Simulation summary

According to DFT-PBE, trigonal Te [P3121] has a bulk modulus of 21 GPa. Measurements on it find a bulk modulus of 23.02 GPa (hexagonal).